{"compound": "HCOO/Mo(321)", "system": "1.11 nm² cell", "method": "rev-vdW-DF2", "remark": "a forced packing, past saturation", "work function of the adsorbate-covered surface at 12.6 per nm² [eV]": 5.58, "average net Bader charge on each adsorbate at 12.6 nm^-2 [e]": -0.77}
{"compound": "Ir (iridium)", "space_group": "Fm-3m", "system": "unsupported 3-nm-thick nanosheet with (110) faces, made, 22 atomic layers", "method": "PBEsol on rescaled r2SCAN geometries", "remark": "this method missed its lab check on elements' work functions", "WF [eV]": 5.04}
{"compound": "NH on TiN(100) with mixed N/Ti termination", "system": "1.07 nm² cell", "method": "rev-vdW-DF2", "remark": "the surface itself rearranges", "work function of the adsorbate-covered surface at 8.4 per nm² [eV]": 4.21, "average net Bader charge on each adsorbate at 8.4 nm^-2 [e]": -0.69, "work function of the adsorbate-covered surface at 9.3 per nm² [eV]": 4.42, "average net Bader charge on each adsorbate at 9.3 nm^-2 [e]": -0.69}
{"compound": "one potassium atom on free-standing graphene with a six-atom hole (one ring) whose 6 rim atoms are replaced by oxygen", "system": "where it lands, in a periodic sheet of 66 atoms", "method": "r2SCAN+rVV10", "Φ (atom side) [eV]": 3.05}
{"compound": "RhAl (rhodium aluminide)", "space_group": "Pm-3m", "system": "unsupported 1.05-nm-thick nanosheet with (110) faces, made, 5 atomic layers, with 8 H atoms/nm² adsorbed in an ordered layer on the top face", "method": "r2SCAN", "remark": "this method missed its lab check on elements' work functions", "work function Φ averaged over both faces [eV]": 4.89}
{"compound": "Nb", "space_group": "Im-3m", "system": "free-standing 1.17 nm thick (110) film, 5 atomic layers", "method": "RPBE on rescaled r2SCAN geometries", "remark": "this method missed its lab check on elements' work functions", "WF [eV]": 4.38}
{"compound": "CoSi₂ (cobalt disilicide)", "space_group": "Fm-3m", "system": "unsupported 1.23-nm-thick nanosheet with (111) faces, made, 12 atomic layers, both faces Si-terminated and cut 0.77 Å above the next Co layer, with 8.2 F atoms/nm² adsorbed in an ordered layer on the top face", "method": "r2SCAN", "remark": "this method missed its lab check on elements' work functions", "work function Φ averaged over both faces [eV]": 6.04}
{"compound": "Cu(110) surface carrying 16.7 adsorbed chlorine atoms per nm², with no termination before adsorption", "system": "0.72 nm² cell", "method": "RPBE//r2SCAN+rVV10", "remark": "a rebuilt layer, which a real surface needn't reach; r2SCAN+rVV10 missed its lab check on level shifts", "work function (WF) [eV]": 5.42, "work function shift with respect to the unmodified surface [eV]": 1.12}
{"compound": "CH/Pt(111)", "system": "1.29 nm² cell", "method": "rev-vdW-DF2", "work function of the adsorbate-covered surface at 0.8 per nm² [eV]": 5.73, "average net Bader charge on each adsorbate at 0.8 nm^-2 [e]": -0.13, "work function of the adsorbate-covered surface at 2.3 per nm² [eV]": 5.32, "average net Bader charge on each adsorbate at 2.3 nm^-2 [e]": -0.14, "work function of the adsorbate-covered surface at 4.7 per nm² [eV]": 4.70, "average net Bader charge on each adsorbate at 4.7 nm^-2 [e]": -0.14}
{"compound": "Ni grown pseudomorphically on Ag(110)", "system": "1 monolayer", "method": "r2SCAN+rVV10", "work function (WF) [eV]": 4.25, "shortest bond from the contact layer to a substrate Ag atom [Å]": 2.55, "average Bader charge of the first-layer atoms [e]": 0.12, "magnitude of the Hirshfeld spin moment per top-layer atom [μ_B]": 0.98, "top-layer d-band center, εd − EF [eV]": -1.58}
{"compound": "Ru (ruthenium metal)", "space_group": "P6₃/mmc", "system": "unsupported 0.7-nm-thick nanosheet with (10-10) faces, made, 6 atomic layers, both faces Ru-terminated and cut 0.78 Å above the next layer, with 8.7 O atoms/nm² adsorbed in an ordered layer on the top face", "method": "PBEsol on rescaled r2SCAN geometries", "remark": "this method missed its lab check on elements' work functions", "work function Φ averaged over both faces [eV]": 5.31}
{"compound": "Ti/C54-TiSi₂(111) adlayer system with atomic Ti on the Si termination", "system": "1.36 nm² cell", "method": "rev-vdW-DF2", "remark": "the surface itself rearranges; lies above a mixture of thinner and denser layers in rev-vdW-DF2; the program warned about an electronic state; may be far too high, as forms that rebuild the surface were set aside", "work function of the adsorbate-covered surface at 5.9 per nm² [eV]": 3.88, "average net Bader charge on each adsorbate at 5.9 nm^-2 [e]": 0.95}
{"compound": "NiAl (nickel monoaluminide)", "space_group": "Pm-3m", "system": "unsupported 0.61-nm-thick nanosheet with (110) faces, made, 3 atomic layers, with 8.6 H atoms/nm² adsorbed in an ordered layer on the top face", "method": "r2SCAN", "remark": "this method missed its lab check on elements' work functions", "work function Φ averaged over both faces [eV]": 4.61}
{"compound": "ZrN (zirconium mononitride)", "space_group": "Fm-3m", "system": "unsupported 0.23-nm-thick nanosheet with (100) faces, made, 1 atomic layer", "method": "r2SCAN", "remark": "this method missed its lab check on elements' work functions", "WF [eV]": 3.77}
{"compound": "Al(111) surface carrying 14.5 adsorbed fluorine atoms per nm², with no termination before adsorption", "system": "0.83 nm² cell", "method": "r2SCAN+rVV10", "remark": "a rebuilt layer, which a real surface needn't reach; this method missed its lab check on level shifts", "work function (WF) [eV]": 5.43, "work function shift with respect to the unmodified surface [eV]": 1.24}
{"compound": "Ru2Si", "space_group": "Pnma", "system": "free-standing 0.4 nm thick (010) film, 2 atomic layers", "method": "r2SCAN", "remark": "this method missed its lab check on elements' work functions", "WF [eV]": 4.69}
{"compound": "an adlayer of atomic Al on Al/Ru-terminated RuAl(110)", "system": "1.01 nm² cell", "method": "rev-vdW-DF2", "work function of the adsorbate-covered surface at 1.0 per nm² [eV]": 4.69, "average net Bader charge on each adsorbate at 1.0 nm^-2 [e]": 0.94, "work function of the adsorbate-covered surface at 3.9 per nm² [eV]": 4.21, "average net Bader charge on each adsorbate at 3.9 nm^-2 [e]": 0.93, "work function of the adsorbate-covered surface at 5.9 per nm² [eV]": 4.17, "average net Bader charge on each adsorbate at 5.9 nm^-2 [e]": 0.92}
{"compound": "adlayer of atomic Si on Si-terminated TiSi(210) (axes b < c < a)", "system": "0.97 nm² cell", "method": "rev-vdW-DF2", "work function of the adsorbate-covered surface at 1.0 per nm² [eV]": 4.68, "average net Bader charge on each adsorbate at 1.0 nm^-2 [e]": -0.27, "work function of the adsorbate-covered surface at 14.4 per nm² [eV]": 4.76, "average net Bader charge on each adsorbate at 14.4 nm^-2 [e]": -0.13, "work function of the adsorbate-covered surface at 15.4 per nm² [eV]": 4.65, "average net Bader charge on each adsorbate at 15.4 nm^-2 [e]": -0.13}
{"compound": "W", "space_group": "Im-3m", "system": "free-standing 1.79 nm thick (110) film, 8 atomic layers", "method": "r2SCAN", "remark": "this method missed its lab check on elements' work functions", "WF [eV]": 4.85}
{"compound": "RuSi (ruthenium monosilicide)", "space_group": "Pm-3m", "system": "unsupported 0.21-nm-thick nanosheet with (110) faces, made, 1 atomic layer", "method": "RPBE on rescaled r2SCAN geometries", "remark": "this method missed its lab check on elements' work functions", "WF [eV]": 4.77}
{"compound": "WC (tungsten carbide)", "space_group": "P-6m2", "system": "unsupported 4.97-nm-thick nanosheet with (0001) faces, made, 35 atomic layers, both faces W-terminated", "method": "PBEsol on rescaled r2SCAN geometries", "remark": "this method missed its lab check on elements' work functions", "WF [eV]": 5.03}
{"compound": "Rh grown pseudomorphically on Re(0001)", "system": "3 monolayers", "method": "r2SCAN+rVV10", "work function (WF) [eV]": 5.18, "shortest bond from the contact layer to a substrate Re atom [Å]": 2.65, "average Bader charge of the first-layer atoms [e]": -0.17, "magnitude of the Hirshfeld spin moment per top-layer atom [μ_B]": 0.16, "top-layer d-band center, εd − EF [eV]": -1.82}
{"compound": "one Mg atom on free-standing graphene with a four-atom hole (one C and its three neighbours)", "system": "where it lands, in a periodic sheet of 68 atoms", "method": "r2SCAN+rVV10", "Φ (atom side) [eV]": 3.94}
{"compound": "Nb grown pseudomorphically on Ir(100)", "system": "3 monolayers", "method": "r2SCAN+rVV10", "work function (WF) [eV]": 4.70, "shortest bond from the contact layer to a substrate Ir atom [Å]": 2.83, "average Bader charge of the first-layer atoms [e]": 0.57, "magnitude of the Hirshfeld spin moment per top-layer atom [μ_B]": 0.00, "top-layer d-band center, εd − EF [eV]": 0.84}
{"compound": "adsorbed layer of atomic nitrogen on MoSi₂(110) (tetragonal phase, Mo/Si-terminated)", "system": "1.25 nm² cell", "method": "rev-vdW-DF2", "remark": "the surface itself rearranges; may be far too high, as forms that rebuild the surface were set aside", "work function of the adsorbate-covered surface at 12.0 per nm² [eV]": 5.17, "average net Bader charge on each adsorbate at 12.0 nm^-2 [e]": -2.00, "work function of the adsorbate-covered surface at 13.6 per nm² [eV]": 5.09, "average net Bader charge on each adsorbate at 13.6 nm^-2 [e]": -2.00, "work function of the adsorbate-covered surface at 16.8 per nm² [eV]": 4.82, "average net Bader charge on each adsorbate at 16.8 nm^-2 [e]": -2.00}
{"compound": "layer of I adatoms on ScSi(010) with Sc/Si termination (c < a < b setting)", "system": "1.16 nm² cell", "method": "rev-vdW-DF2", "remark": "the program warned about an electronic state", "work function of the adsorbate-covered surface at 3.4 per nm² [eV]": 4.75, "average net Bader charge on each adsorbate at 3.4 nm^-2 [e]": -0.64, "work function of the adsorbate-covered surface at 4.3 per nm² [eV]": 5.00, "average net Bader charge on each adsorbate at 4.3 nm^-2 [e]": -0.61, "work function of the adsorbate-covered surface at 5.2 per nm² [eV]": 5.20, "average net Bader charge on each adsorbate at 5.2 nm^-2 [e]": -0.59}
{"compound": "Ru grown pseudomorphically on Cu(100)", "system": "1 monolayer", "method": "r2SCAN+rVV10", "work function (WF) [eV]": 5.40, "shortest bond from the contact layer to a substrate Cu atom [Å]": 2.64, "average Bader charge of the first-layer atoms [e]": -0.07, "magnitude of the Hirshfeld spin moment per top-layer atom [μ_B]": 0.00, "top-layer d-band center, εd − EF [eV]": -1.62}
{"compound": "Si-terminated PtSi(011) bearing a NH₂ adlayer (axes b < a < c)", "system": "1.58 nm² cell", "method": "rev-vdW-DF2", "remark": "the surface itself rearranges", "work function of the adsorbate-covered surface at 10.1 per nm² [eV]": 2.90, "average net Bader charge on each adsorbate at 10.1 nm^-2 [e]": -0.72}
{"compound": "Rh(211) with an adlayer of F atoms", "system": "1.07 nm² cell", "method": "rev-vdW-DF2", "work function of the adsorbate-covered surface at 16.9 per nm² [eV]": 7.54, "average net Bader charge on each adsorbate at 16.9 nm^-2 [e]": -0.52}
{"compound": "CH₃C on NiSi(111) with mixed Ni/Si termination", "system": "1.16 nm² cell", "method": "rev-vdW-DF2", "remark": "the surface itself rearranges", "work function of the adsorbate-covered surface at 6.9 per nm² [eV]": 3.80, "average net Bader charge on each adsorbate at 6.9 nm^-2 [e]": -1.63, "work function of the adsorbate-covered surface at 8.6 per nm² [eV]": 3.69, "average net Bader charge on each adsorbate at 8.6 nm^-2 [e]": -1.65, "work function of the adsorbate-covered surface at 9.5 per nm² [eV]": 3.69, "average net Bader charge on each adsorbate at 9.5 nm^-2 [e]": -1.63}
{"compound": "O/TaSi₂(10-12) adlayer system with atomic O on the Si termination", "system": "1.53 nm² cell", "method": "rev-vdW-DF2", "remark": "the surface itself rearranges", "work function of the adsorbate-covered surface at 13.8 per nm² [eV]": 5.79, "average net Bader charge on each adsorbate at 13.8 nm^-2 [e]": -1.53, "work function of the adsorbate-covered surface at 15.7 per nm² [eV]": 5.71, "average net Bader charge on each adsorbate at 15.7 nm^-2 [e]": -1.53}
{"compound": "individual Bi atom on free-standing graphene with a pore-6 defect (six atoms of one ring removed), its 6 edge atoms each decorated with a single F", "system": "where it lands, in a periodic sheet of 72 atoms", "method": "r2SCAN+rVV10", "Φ (atom side) [eV]": 4.41}